[RPBE on r2SCAN geometries] Ti2AlC (P63/mmc, #194), germanium-for-carbon substitution (remark: not checked against measurements): solution energy of Ge relative to bulk Ge and diamond = 3.94 eV
[r2SCAN] tungsten carbide (P-6m2, #187), gallium at an interstitial site (remark: not checked against measurements): solution energy of Ga relative to bulk Ga = 8.02 eV
[optB86b-vdW on r2SCAN geometries] niobium metal (Im-3m, #229), substitutional palladium dopant (remark: not checked against measurements): solution energy of Pd relative to bulk Pd = -0.87 eV
[optB86b-vdW on r2SCAN geometries] trinickel silicide (Pm-3m, #221), indium-for-silicon substitution (remark: not checked against measurements): heat of solution of indium (references: bulk In and bulk Si) = 1.93 eV
[PBEsol on r2SCAN geometries] RhAl (Pm-3m), Ga on Rh's site, rich limits set by the pure elements or spontaneous vacancies, ignoring other compounds (remark: not checked against measurements): heat of solution of bulk gallium at the Rh-rich limit = 3.13 eV, heat of solution of bulk gallium at the Al-rich limit = 1.20 eV
[PBEsol on r2SCAN geometries] tantalum hemicarbide (P-3m1, #164), iridium at an interstitial site (remark: not checked against measurements): solution energy of Ir relative to bulk Ir = 5.15 eV
[RPBE on r2SCAN geometries] Ti2CN (I41/amd, #141), magnesium at an interstitial site, ordered alloy (remark: not checked against measurements): solution energy of Mg relative to bulk Mg = 8.54 eV
[RPBE on rescaled r2SCAN geometries] molybdenum mononitride (Pnma, #62), argon trapped by the molybdenum vacancy, 6 N and 8 Mo around Ar, counting the energy to form the vacancy, Ar dissolved from its own gas, removed Mo placed in a pure Mo reservoir (remark: not checked against measurements; the defect's cell may have distorted, which slightly raises its energy): heat of solution without zero-point correction = 8.33 eV, heat of solution with the ZPE correction calculated in r2SCAN = 8.39 eV
[RPBE on r2SCAN geometries] Au atom inserted into amorphous TiB2, geometry-optimized from the largest cavities, site average (remark: not checked against measurements; a learned potential made the glass; the glass settled further at some sites): E_sol (ref. bulk Au) = 0.93 eV
[PBEsol on r2SCAN geometries] Ni2Si (Pnma), Ge on Ni's site, the lowest of the inequivalent sites, rich limits set by the pure elements or spontaneous vacancies, ignoring other compounds (remark: not checked against measurements): heat of solution of bulk germanium at the Ni-rich limit = 2.36 eV, heat of solution of bulk germanium at the Si-rich limit = 1.43 eV
[RPBE on r2SCAN geometries] tantalum mononitride (P-6m2, #187), vanadium-for-tantalum substitution (remark: not checked against measurements): heat of solution of vanadium (references: bulk V and bulk Ta) = 0.19 eV
[PBEsol on r2SCAN geometries] purple gold (Fm-3m, #225), ruthenium-for-gold substitution (remark: not checked against measurements): heat of solution of ruthenium (references: bulk Ru and bulk Au) = 0.39 eV
[r2SCAN] zirconium monocarbide (Fm-3m, #225), silver-for-zirconium substitution, rich limits from the elemental reference phases or the onset of spontaneous vacancy formation, neglecting secondary compound phases (remark: not checked against measurements): heat of solution of bulk silver at the Zr-rich limit = 6.55 eV, heat of solution of bulk silver at the C-rich limit = 5.41 eV
[r2SCAN] TiAl3 (I4/mmm), S trapped at a vacancy of Al, the lowest of the inequivalent Al sites, S next to 4 Ti and 8 Al, including the vacancy's formation, S taken from S2 gas, removed Al referred to the pure element (remark: not checked against measurements): heat of solution without zero-point correction = -0.65 eV, solution energy E_sol including zero-point energy = -0.63 eV
[r2SCAN on rescaled RPBE geometries] cobalt (Fm-3m, #225), phosphorus at an interstitial site, ferromagnetic, lowest-energy site, P from PH3, releasing H2 (remark: not checked against measurements; this functional tends to overestimate metals' moments): heat of solution without zero-point correction = 2.71 eV, ZPE-corrected solution energy (ZPE from RPBE) = 2.54 eV
[PBEsol on r2SCAN geometries] zirconium disilicide (Cmcm, #63), aluminum-for-zirconium substitution, rich limits from the elemental reference phases or the onset of spontaneous vacancy formation, neglecting secondary compound phases (remark: not checked against measurements): heat of solution of bulk aluminum at the Zr-rich limit = 3.92 eV, heat of solution of bulk aluminum at the Si-rich limit = 1.64 eV
[PBEsol on r2SCAN geometries] RuTi (Pm-3m, #221), silicon-for-titanium substitution (remark: not checked against measurements): heat of solution of silicon (references: bulk Si and bulk Ti) = -0.40 eV
[optB86b-vdW on r2SCAN geometries] niobium(IV) carbide (Fm-3m, #225), gold at an interstitial site (remark: not checked against measurements; it pushes an atom of C off its site): solution energy of Au relative to bulk Au = 8.47 eV
[rev-vdW-DF2 on r2SCAN+rVV10 geometries] amorphous CaMgSi2O6, one Ar atom, at one cell's lowest site, centred 2.59 Å from the nearest atom of the undisturbed glass, closest contact Ar to O 2.83 Å (remark: not checked against measurements; a learned potential made the glass): solution energy (relative to the free gas, negative if bound) = 0.43 eV
[PBEsol on r2SCAN geometries] palladium silicide (P-62m, #189), niobium at an interstitial site (remark: not checked against measurements; a lower, disordered structure isn't counted): solution energy of Nb relative to bulk Nb = 1.51 eV
[r2SCAN] hafnium (P63/mmc, #194), manganese at an interstitial site (remark: not checked against measurements): solution energy of Mn relative to bulk Mn = 2.33 eV
[r2SCAN] Co atom inserted into amorphous Zr2Al2O7, total charge -1, E_F halfway between the band edges, sample mean over cells with the metal at each cell's lowest-energy site (remark: not checked against measurements; a learned potential made the glass): E_sol (ref. bulk Co) = 3.84 eV, E_sol vs. isolated Co atom = -0.78 eV
[optB86b-vdW on r2SCAN geometries] W (Pm-3n), interstitial Ir (remark: not checked against measurements): solution energy of Ir relative to bulk Ir = 6.67 eV
[PBEsol on r2SCAN geometries] dititanium nitride (P42/mnm, #136), antimony at an interstitial site (remark: not checked against measurements): solution energy of Sb relative to bulk Sb = 5.65 eV
[DD-PBE0 on r2SCAN geometries] interstitial Y in 42% H a-SiC:H, total charge +1, E_F halfway between the band edges, sample mean over cells with the metal at each cell's lowest-energy site (remark: not checked against measurements; the glass is a bond-switching model): E_sol vs. isolated Y atom = -3.44 eV